DFT results

| compound | space group | method | remark | highest optical phonon frequency at Γ [1/cm] |
|---|---|---|---|---|
| Au3PdTa2 | No. 99 | HSE06 | without LO-TO splitting | 177 |